DFT results

hydroxylated anatase TiO2(001), with 4.7 terminal OH per nm², S atom (bonded to H and C, and to Ti of the surface) of intact adsorbed MeSH, coverage 0.78 per nm² by HSE06 ΔSCF on r2SCAN+rVV10 geometries (remark: not checked against measurements; the real surface's full reconstruction is left out) => core-level S 2p3/2 binding-energy shift (relative to S bonded to H and C in gaseous MeSH) -0.16 eV